1. AuSiAs (space group Cc): r2SCAN+rVV10 enthalpy of formation 0.06 eV atom⁻¹